{"compound": "orthorhombic ScMnGa", "space_group": "Imma", "method": "r2SCAN meta-GGA", "average Bader volume per Sc atom [Å³]": 12.5, "average Bader volume per Mn atom [Å³]": 17.8, "average Bader volume per Ga atom [Å³]": 21.2}
{"compound": "orthorhombic Sr₂NiCuAl₄", "space_group": "Amm2", "method": "r2SCAN meta-GGA", "average Bader volume per Sr atom [Å³]": 20.6, "average Bader volume per Ni atom [Å³]": 28.7, "average Bader volume per Cu atom [Å³]": 27.1, "average Bader volume per Al atom [Å³]": 18.3}
{"compound": "monoclinic BaNi₂Sb₂", "space_group": "P2₁/m", "method": "r2SCAN meta-GGA", "average Bader volume per Ba atom [Å³]": 24.7, "average Bader volume per Ni atom [Å³]": 16.2, "average Bader volume per Sb atom [Å³]": 26.4}
{"compound": "Rb2NaHgCl5", "space_group": "Cmc21", "method": "r2SCAN+rVV10", "average Bader volume per Rb atom [Å³]": 27.4, "average Bader volume per Na atom [Å³]": 9.8, "average Bader volume per Hg atom [Å³]": 20.9, "average Bader volume per Cl atom [Å³]": 34.0}
{"compound": "orthorhombic Ti₄Nb₄Al", "space_group": "Fmmm", "method": "r2SCAN meta-GGA", "average Bader volume per Ti atom [Å³]": 13.5, "average Bader volume per Nb atom [Å³]": 20.9, "average Bader volume per Al atom [Å³]": 20.9}
{"compound": "tetragonal Sm₂Pd₂In", "space_group": "P4/mbm", "method": "r2SCAN meta-GGA", "average Bader volume per Sm atom [Å³]": 18.9, "average Bader volume per Pd atom [Å³]": 24.3, "average Bader volume per In atom [Å³]": 28.0}
{"compound": "monoclinic Y₂Zr₃Ge₄", "space_group": "P2₁/c", "method": "r2SCAN meta-GGA", "average Bader volume per Y atom [Å³]": 16.4, "average Bader volume per Zr atom [Å³]": 16.4, "average Bader volume per Ge atom [Å³]": 26.7}
{"compound": "LiNpI6", "space_group": "P-31m", "method": "r2SCAN+rVV10", "average Bader volume per Li atom [Å³]": 4.0, "average Bader volume per Np atom [Å³]": 20.3, "average Bader volume per I atom [Å³]": 48.3}
{"compound": "tetragonal NaInSnSe₄", "space_group": "I4̄", "method": "r2SCAN+rVV10", "average Bader volume per Na atom [Å³]": 10.6, "average Bader volume per In atom [Å³]": 20.4, "average Bader volume per Sn atom [Å³]": 21.6, "average Bader volume per Se atom [Å³]": 40.5}
{"compound": "tetragonal Na₅AcBr₈", "space_group": "I4̄", "method": "r2SCAN+rVV10", "average Bader volume per Na atom [Å³]": 10.1, "average Bader volume per Ac atom [Å³]": 24.1, "average Bader volume per Br atom [Å³]": 39.2}
{"compound": "tetragonal BaCa₄Ge₃", "space_group": "P4/mmm", "method": "r2SCAN meta-GGA", "average Bader volume per Ba atom [Å³]": 32.6, "average Bader volume per Ca atom [Å³]": 16.8, "average Bader volume per Ge atom [Å³]": 48.6}
{"compound": "orthorhombic MnScInTe₃", "space_group": "Cmcm", "method": "r2SCAN+rVV10", "average Bader volume per Mn atom [Å³]": 14.8, "average Bader volume per Sc atom [Å³]": 12.0, "average Bader volume per In atom [Å³]": 28.5, "average Bader volume per Te atom [Å³]": 39.7}
{"compound": "orthorhombic Na₂Cd₂F₇", "space_group": "Cmmm", "method": "r2SCAN meta-GGA", "average Bader volume per Na atom [Å³]": 8.8, "average Bader volume per Cd atom [Å³]": 13.6, "average Bader volume per F atom [Å³]": 15.2}
{"compound": "monoclinic C₅H₅N₃OS", "space_group": "P2₁/c", "method": "r2SCAN+rVV10", "average Bader volume per C atom [Å³]": 9.0, "average Bader volume per H atom [Å³]": 4.8, "average Bader volume per O atom [Å³]": 17.8, "average Bader volume per N atom [Å³]": 16.2, "average Bader volume per S atom [Å³]": 25.9}
{"compound": "monoclinic Ti₂NbMo", "space_group": "C2/m", "method": "r2SCAN meta-GGA", "average Bader volume per Ti atom [Å³]": 13.6, "average Bader volume per Nb atom [Å³]": 19.9, "average Bader volume per Mo atom [Å³]": 20.5}
{"compound": "monoclinic Cs₃Pb₂NpSe₆", "space_group": "C2/m", "method": "r2SCAN+rVV10", "average Bader volume per Cs atom [Å³]": 38.1, "average Bader volume per Pb atom [Å³]": 25.9, "average Bader volume per Np atom [Å³]": 20.4, "average Bader volume per Se atom [Å³]": 36.7}
{"compound": "monoclinic KY(CO₃)₂ (potassium yttrium carbonate)", "space_group": "C2/c", "method": "r2SCAN meta-GGA", "average Bader volume per K atom [Å³]": 19.2, "average Bader volume per Y atom [Å³]": 12.1, "average Bader volume per C atom [Å³]": 3.1, "average Bader volume per O atom [Å³]": 15.4}
{"compound": "monoclinic BiCdO₂I", "space_group": "P2₁/m", "method": "r2SCAN+rVV10", "average Bader volume per Bi atom [Å³]": 21.1, "average Bader volume per Cd atom [Å³]": 16.9, "average Bader volume per O atom [Å³]": 14.1, "average Bader volume per I atom [Å³]": 43.1}
{"compound": "Zr6NbBi2", "space_group": "P-62m", "method": "r2SCAN meta-GGA", "average Bader volume per Zr atom [Å³]": 19.1, "average Bader volume per Nb atom [Å³]": 28.1, "average Bader volume per Bi atom [Å³]": 33.0}
{"compound": "orthorhombic BiCdS₂Cl", "space_group": "Pnma", "method": "r2SCAN meta-GGA", "average Bader volume per Bi atom [Å³]": 23.0, "average Bader volume per Cd atom [Å³]": 16.7, "average Bader volume per S atom [Å³]": 26.4, "average Bader volume per Cl atom [Å³]": 28.5}
{"compound": "CsNaLiBr3", "space_group": "Cmcm", "method": "r2SCAN+rVV10", "average Bader volume per Cs atom [Å³]": 38.5, "average Bader volume per Na atom [Å³]": 9.4, "average Bader volume per Li atom [Å³]": 3.8, "average Bader volume per Br atom [Å³]": 43.8}
{"compound": "monoclinic Rb₂Li₂PdO₄", "space_group": "C2/m", "method": "r2SCAN meta-GGA", "average Bader volume per Rb atom [Å³]": 21.2, "average Bader volume per Li atom [Å³]": 2.7, "average Bader volume per Pd atom [Å³]": 11.9, "average Bader volume per O atom [Å³]": 14.1}
{"compound": "orthorhombic Ba₆Ag₅Au", "space_group": "Cmmm", "method": "r2SCAN meta-GGA", "average Bader volume per Ba atom [Å³]": 29.6, "average Bader volume per Ag atom [Å³]": 37.1, "average Bader volume per Au atom [Å³]": 39.0}
{"compound": "hexagonal K₃Al₂H₉", "space_group": "P6₃/mmc", "method": "r2SCAN meta-GGA", "average Bader volume per K atom [Å³]": 21.1, "average Bader volume per Al atom [Å³]": 4.5, "average Bader volume per H atom [Å³]": 13.7}
{"compound": "monoclinic K₃CuPd₂F₉", "space_group": "C2/m", "method": "r2SCAN+U", "average Bader volume per K atom [Å³]": 19.0, "average Bader volume per Cu atom [Å³]": 8.5, "average Bader volume per Pd atom [Å³]": 14.0, "average Bader volume per F atom [Å³]": 14.0}
{"compound": "tetragonal RbCaInCl₄", "space_group": "I4mm", "method": "r2SCAN+rVV10", "average Bader volume per Rb atom [Å³]": 28.9, "average Bader volume per Ca atom [Å³]": 12.4, "average Bader volume per In atom [Å³]": 35.6, "average Bader volume per Cl atom [Å³]": 35.1}
{"compound": "La4FeSb2S10", "space_group": "Pbcm", "method": "r2SCAN meta-GGA", "average Bader volume per La atom [Å³]": 20.5, "average Bader volume per Fe atom [Å³]": 11.8, "average Bader volume per Sb atom [Å³]": 19.7, "average Bader volume per S atom [Å³]": 25.4}
{"compound": "tetragonal FrYSe₄", "space_group": "P4/nbm", "method": "r2SCAN+rVV10", "average Bader volume per Fr atom [Å³]": 42.7, "average Bader volume per Y atom [Å³]": 15.0, "average Bader volume per Se atom [Å³]": 30.0}
{"compound": "PbGa2UBr8", "space_group": "P2/m", "method": "r2SCAN+U", "average Bader volume per Pb atom [Å³]": 26.3, "average Bader volume per Ga atom [Å³]": 25.4, "average Bader volume per U atom [Å³]": 20.6, "average Bader volume per Br atom [Å³]": 41.6}
{"compound": "hexagonal Cs₂K₃NiAs₂", "space_group": "P6₃/mmc", "method": "r2SCAN+rVV10", "average Bader volume per Cs atom [Å³]": 43.8, "average Bader volume per K atom [Å³]": 24.7, "average Bader volume per Ni atom [Å³]": 27.8, "average Bader volume per As atom [Å³]": 48.4}
{"compound": "orthorhombic BaFe₂OS₂", "space_group": "Pmmn", "method": "r2SCAN meta-GGA", "average Bader volume per Ba atom [Å³]": 24.8, "average Bader volume per Fe atom [Å³]": 12.9, "average Bader volume per O atom [Å³]": 15.5, "average Bader volume per S atom [Å³]": 27.9}
{"compound": "monoclinic C₆H₁₃HgNO₂Se", "space_group": "P2₁", "method": "r2SCAN+rVV10", "average Bader volume per N atom [Å³]": 12.0, "average Bader volume per H atom [Å³]": 6.2, "average Bader volume per Hg atom [Å³]": 27.2, "average Bader volume per C atom [Å³]": 8.9, "average Bader volume per O atom [Å³]": 15.9, "average Bader volume per Se atom [Å³]": 33.9}